r2SCAN+rVV10//rev-vdW-DF2 run on SiH₂N(CH₃)₂* → N(CH₃)₂* + SiH₂* on Si-terminated NiSi₂(111) (remark: not checked against measurements) finished: reaction energy with each species adsorbed separately = 0.00 eV
r2SCAN with semicore states run on amorphous Ga2O3, O atom (bonded to 3 Ga at 1.84 to 2.15 Å), defect-free, quenched sample 4 (remark: such values missed their lab check; a learned potential made the glass) finished: ¹⁷O quadrupolar coupling constant C_Q = 4.23 MHz
PBEsol on r2SCAN+rVV10 geometries run on freestanding AlN thin film with (112̄0) orientation and 10 cation layers derived from the wurtzite structure (P63mc), double-sided H₂O adsorption, 3 per side per 27 Å² cell (remark: not checked against measurements; sensitive to the arrangement of H) finished: size of the vacuum-level shift from one face to the other = 0.00 eV
harmonic transition-state theory on optB88-vdW//rev-vdW-DF2 run on CH₃CH₂CHC* → CH₃CHCHC* + H* on Al/Rh-terminated RhAl(110) (remark: the same calculation in rev-vdW-DF2 missed its lab check on barriers) finished: 200 °C forward rate constant, log10(k/s⁻¹) = 4.5, 300 °C forward rate constant, log10(k/s⁻¹) = 5.9, 400 °C forward rate constant, log10(k/s⁻¹) = 6.9, log10 k_b (s⁻¹ per site, unit coverages) at 300 °C = 7.3
optB88-vdW//r2SCAN+rVV10 run on bare Ru(0001), reaction [C3H7O]* + Hf(NMe2)4 → NMe2* + [C3H7O]Hf(NMe2)3 (Hf(NMe2)4 = tetrakis(dimethylamido)hafnium) at a full inhibitor layer of isopropanol (bound by iPrOH → C3H7O* + ½ H2; 3.8 per nm²), 1.57 nm² cell (remark: not checked against measurements; the separated products may be too high) finished: ΔE, separated reactants → separated products = -0.27 eV
r2SCAN with spin–orbit coupling + Boltzmann transport run on MgAu2Ga (P63/mmc) (remark: the same calculation in r2SCAN missed its lab check) finished: electrical resistivity due to phonon scattering at 673 K, current along a = 17.4 μΩ·cm, phonon-limited electrical resistivity along c at 673 K = 49.0 μΩ·cm, directionally averaged electron-phonon resistivity at 673 K = 22.1 μΩ·cm
r2SCAN+rVV10 run on shorted BaTiO₃-based FeCAP (P4mm phase, (001) orientation) with Cr(001) electrodes, 16 cation planes thick, ending in TiO2 below and BaO above, bcc Cr strained to fit the film, single domain, polarized away from the top interface, planes counted from the interface that the polarization points away from (remark: not checked against measurements; an interface reacted) finished: out-of-plane polar cation–anion displacement δ_z in cation plane 13 = 0.11 Å, out-of-plane polar cation–anion displacement δ_z in cation plane 14 = 0.12 Å, out-of-plane polar cation–anion displacement δ_z in cation plane 15 = 0.10 Å, out-of-plane polar cation–anion displacement δ_z in cation plane 16 = 0.08 Å
PBEsol on r2SCAN geometries run on rearranged form of amorphous Si3N4 with F and NH, one impact of a neutral 50 eV Ar atom, incident along the normal, on a line that passes 1.77 Å from H 0.7 Å above the top and 1.30 Å from N at the top, slab at 0 K (remark: not checked against measurements; a longer run might end differently; one trajectory, not a mean; a learned potential made the glass) finished: residual energy change ΔE (relaxed slab and departed species at rest minus unperturbed slab and free projectile) = 6.11 eV
a collision-limit estimate on CCSD(T)//PBE0-D3(BJ) run on gas-phase reaction Mo(CO)5(N2) → Mo(CO)4(N2) + CO (remark: not checked against measurements) finished: upper limit of log10 k∞ (k∞ in s⁻¹) at 200 °C = 1.5, upper limit of log10 k∞ (k∞ in s⁻¹) at 300 °C = 4.5, upper limit of log10 k∞ (k∞ in s⁻¹) at 400 °C = 6.6
RPBE-D3//r2SCAN+rVV10 run on SiH₂I₂ adsorbed on Cl-terminated Si(100)-(2×1) with one Cl per dimer atom, associative (non-dissociative) adsorption at 0.85 nm⁻² (remark: not checked against measurements; at best metastable, as a reacted form is lower in r2SCAN+rVV10) finished: adsorption energy (negative if bound) = -0.31 eV
ωB97M-V//ωB97X-D3(BJ) run on gas-phase elimination of an atomic iodine anion from ZrOI⁻ to leave ZrO (remark: not checked against measurements; spin-contaminated; a ground state's spin is unsure) finished: ΔE of dissociation at 0 K = 1.99 eV
r2SCAN meta-GGA run on amorphous In-Zn oxide (In:Zn = 1:3), O atom (bonded to 1 In and 3 Zn; 2.95 Å from the defect) at an O vacancy (charge +2; the missing O was bonded to 2 In and 1 Zn; nearest metals In at 2.3 Å, Zn at 2.3 Å, In at 2.7 Å, Zn at 2.8 Å and Zn at 2.9 Å) (remark: such values missed their lab check; a learned potential made the glass) finished: ¹⁷O quadrupolar coupling constant C_Q = 2.87 MHz, η (EFG) = 0.27
ωB97X-D3(BJ) run on gaseous MoMeCl, name: chloro(methyl)molybdenum finished: zero-point energy E_ZP = 0.961 eV, harmonic wavenumber of the lowest-frequency vibration = 101 1/cm, harmonic wavenumber of the highest-frequency mode = 3135 1/cm
rev-vdW-DF2//r2SCAN+rVV10 run on fluorinated monoclinic HfO2(-111), with 18.3 F per nm², ligand transfer F* + BCl3 → Cl* + BFCl2, which hands Cl to a top Hf atom (originally bonded to 5 F and 3 O), 1.31 nm² cell (remark: not checked against measurements; the starting site has a lower form; the surface is metastable, as it has a lower form) finished: ΔE_ads before reaction (negative if bound) = -0.33 eV, E_rxn for the most stable form of the surface found, isolated reactants to isolated products = -0.14 eV
r2SCAN meta-GGA run on amorphous In-Zn oxide (In:Zn = 2:1), O atom (bonded to 3 In; 2.88 Å from the defect) at interstitial H (charge -1; as a hydroxyl; nearest metals In at 2.5 Å, In at 2.8 Å, In at 2.8 Å, In at 3.1 Å and In at 3.4 Å) (remark: such values missed their lab check; a learned potential made the glass; metals trap two of the electrons, and in HSE06 such forms are almost never as stable as charge +1; includes a lasting rearrangement of the glass) finished: ¹⁷O quadrupolar coupling constant C_Q = 5.17 MHz, η (EFG) = 0.74
PBEsol (partly with r2SCAN force constants) + T-matrix and Boltzmann transport run on zinc-blende GeSi (F-43m), Cr on Ge's site, ordered model, neutral, 2 unpaired electrons, 1e20 defects/cm³ (remark: the same calculation in r2SCAN missed its lab check; leaves out scattering by the defect's spin or reorientation; from a small supercell, whose images affect the defect strongly; the real, disordered material conducts heat much less well) finished: mean phonon-defect scattering rate τ⁻¹ at 0.5 THz from the mass perturbation V_M alone = 0.00096 ns⁻¹, mean phonon-defect scattering rate τ⁻¹ at 1 THz from the mass perturbation V_M alone = 0.016 ns⁻¹, mean phonon-defect scattering rate τ⁻¹ at 1.5 THz from the mass perturbation V_M alone = 0.097 ns⁻¹, mean phonon-defect scattering rate τ⁻¹ at 2 THz from the mass perturbation V_M alone = 0.48 ns⁻¹, mean phonon-defect scattering rate τ⁻¹ at 3 THz from the mass perturbation V_M alone = 7.0 ns⁻¹, mean phonon-defect scattering rate τ⁻¹ at 4 THz from the mass perturbation V_M alone = 12 ns⁻¹
PBE0-D3(BJ)//ωB97X-D3(BJ) run on gaseous MnMe(CO)3⁺, sextet, cation of: tricarbonyl(methyl)manganese (remark: a ground state's spin is unsure) finished: change in electronic energy from sextet to quartet = 0.23 eV
ωB97M-V//ωB97X-D3(BJ) run on ionizing collision of an electron with a free AlCl₂(OSiH₃) molecule producing AlCl(OSiH₃) + Cl⁺ + 2e (remark: not checked against measurements) finished: reaction threshold energy from thermochemistry at 0 K = 18.07 eV
RPBE run on Si2H6 adsorbed on W(110), with half a layer of O in threefold hollows (2×1), coverage 0.88 per nm², intact (remark: not checked against measurements; at best metastable, as a reacted form is lower in r2SCAN+rVV10) finished: adsorption energy (negative if bound) = -0.02 eV
PBEsol on rescaled r2SCAN geometries run on Cu (#225), substrate-free layer, 4.95 nm thick, parallel to the (111) plane, number of atomic layers N = 24 finished: Fermi-level DOS per atom = 0.300 states/(eV atom)
PBEsol + Landauer transport run on θ-CuAl₂(110)/C (8.2 nm⁻²)/θ-CuAl₂(110) junction with Al termination below and Al₂ termination above, lower layer first, close-packed rows parallel (remark: the same calculation in r2SCAN missed its lab check on sharp joins of pure metals; an idealized interface; a lower structure may exist) finished: resistance–area product (RA) = 2.56 fΩ m², R̄ = 70.2 %, conductance per area from the Landauer formula = 0.2744 ×10¹⁵ S/m²
HSE06 hybrid DFT run on wurtzite GaN, Cr interstitial migration, path: the lowest for long-range travel within one plane, charge +3 (remark: the supercell may bias an open shell's anisotropy; not checked against measurements) finished: lowest principal component of the activation elastic dipole tensor, transition state minus the orientation average of the ground state (positive if the crystal expands) = 2.3 eV, middle eigenvalue of ΔP = P_saddle − ⟨P_ground state⟩, with ⟨ ⟩ the average over orientations (positive for lattice expansion) = 8.1 eV, highest principal value of the activation elastic dipole tensor (saddle point minus orientation-averaged ground state, positive for expansion) = 12.3 eV
r2SCAN+rVV10 run on a-SiO₂ surface at a coverage of 4.1 OH/nm², band of the symmetric Si-Cl stretch of Cl bonded to Si (mixed with the skeletal bend at SiH bonded to two Cl and O; one mode per cell) at the reacting site after the step O-H* + SiHCl3 → O-SiHCl2* + HCl, cell area 1.5 nm² (remark: one small patch, and a learned potential made the glass; the product may have lower forms; less sure, as it couples to atoms that were held) finished: proportion of the band due to the named motion = 67 %
rev-vdW-DF2 on r2SCAN+rVV10 geometries run on borophosphosilicate glass with a 3:2:14 molar ratio of boron to phosphorus to silicon (model composition Si₂₈B₆P₄O₇₅), reaction P=O + HF → P(F)-OH of one molecule with one P=O bond, at a representative 1.45 Å P=O bond, attack at the P of the PO₄ unit with bonds of 1.45, 1.54, 1.57 and 1.60 Å, double-bond O linked to 1 P (remark: not checked against measurements; the glass is a bond-switching model) finished: reactant complex energy with respect to the isolated molecule and the empty glass = -0.10 eV
r2SCAN on PBEsol geometries run on Ni2Si (Pnma), randomly placed interstitial O atoms, 3.1 per 100 lattice sites finished: approximate percentage of the projected density of states at E_F on Si atoms = 7 %, approximate percentage of the projected density of states at E_F on Ni atoms = 92 %, approximate percentage of the projected density of states at E_F on O atoms = 1 %
LC-ωPBE-D3(BJ)/SMD//B3LYP-D4 run on wet-etch step in which H₂SO₄ in water breaks the Ta-O bond of the Ta₂O₅ cluster model TaO(OH)₂-OTaO(OH)₂, 3 extra explicit H2O, [preassociated etchant] = 1 M, via initial coordination of the entering group to the metal (remark: this method missed its lab check; includes the metal's uptake of water; the metal may hold too few waters; forms with a further bridge, which can be much lower, were left out) finished: complexation free energy at 25 °C (reactant complex minus separated reactants) = -106.8 kJ/mol, free energy of TS1 (Ta–O formation with H transfer) relative to the isolated reactants at 25 °C = -95.8 kJ/mol, relative free energy ΔG of IM1 at 25 °C (bond still intact, new ligand other than water at the metal centre, separated reactants taken as zero) = -142.9 kJ/mol, Gibbs energy ΔG of transition state 2 (transfer of hydrogen) relative to the infinitely separated reactants at 25 °C = -110.8 kJ/mol, ΔG(IM2) relative to isolated reactants (bond unbroken, new metal-bound group other than H₂O, T = 25 °C) = -116.6 kJ/mol, relative Gibbs energy of IM3 (bond unbroken, new non-aqua ligand on the metal center, separated reactants = 0, 25 °C) = -88.3 kJ/mol
harmonic transition-state theory on rev-vdW-DF2 run on reaction Ir(acac)(CO)* → Ir(CO)* + acac* on Al/Ir-terminated IrAl(110), acac: acetylacetonate (remark: this method missed its lab check on barriers; the barrier may be far too high, as the path may not begin at the reactant's lowest pose) finished: 200 °C forward rate constant, log10(k/s⁻¹) = 5.6, 300 °C forward rate constant, log10(k/s⁻¹) = 7.2, 400 °C forward rate constant, log10(k/s⁻¹) = 8.3, log10 k_b (s⁻¹ per site, unit coverages) at 300 °C = 7.3
HSE06 hybrid DFT run on c-In₂O₃, vacancy-H pair (V_{O}–Hᵢ), total magnetic moment 1 μB for q = +2 and 0 μB for q = +1, metastable configuration at q = +1 (remark: one charge is never the lowest (negative U); the pair isn't bound at some charges; the host also self-traps holes; such values missed their lab check) finished: free-to-bound emission linewidth at 0 K (hole capture in charge state +1) = 0.37 eV
HSE06 hybrid DFT run on an O vacancy near the interface of HfO2/SiO2 on Si(110), 2.9 Å into the amorphous HfO2 from interface 2, the first interface of SiO2 with HfO2, at a site bonded to 4 Hf, Fermi level at the VBM of Si, against O2 molecules (remark: one site in one model; the defect moves or rebonds away from this site; a lower structure may be missing; not checked against measurements) finished: defect formation energy in charge state +2 = 2.27 eV
rev-vdW-DF2 run on solid Cu(C7H12NS2)2 (C7H12NS2 has SMILES S=C([S-])N1CCCCCC1), molecular crystal, space group P21/c, Z = 2 in the primitive cell (remark: this method missed its lab check on differences between like compounds; this functional's sublimation energies depend on the pseudopotentials) finished: ΔE_sub (static, no vibrations) = 191.2 kJ/mol, subl. enthalpy (298 K, ΔE_static − 2RT approximation) = 186.3 kJ/mol, crystal dissociation energy into unrelaxed monomers = 200.8 kJ/mol, energy change upon gas-phase geometry optimization of a molecule extracted from the crystal = -9.6 kJ/mol
DFT-LDA run on antipolar orthorhombic (Pbca) Hf0.5Zr0.5O2 with Ti on 3.12% of the cation sites, stress-free, one quasi-random Zr16Hf15TiO64 cell (remark: not checked against measurements) finished: short lattice constant of the pseudocubic cell = 4.958 Å, intermediate pseudocubic lattice parameter = 5.008 Å, long-axis lattice parameter of the pseudocubic cell = 5.186 Å
r2SCAN+rVV10 run on otherwise clean silicon (001)-2×1 surface with one phosphorus atom just beneath the site, reaction SiH2Cl* → SiH2* + Cl* (decomposition of an adsorbed fragment; the group's Cl moves to a surface Si atom that is three or more bonds from its site, and its Si atom bonds to a surface Si atom that is two bonds from its site) at the two atoms of one dimer (Si-SiH2Cl and Si-Cl), 2.36 nm² surface cell (remark: not checked against measurements; its electronic state is in doubt) finished: reaction energy for forming the product at the most favourable site found = -1.08 eV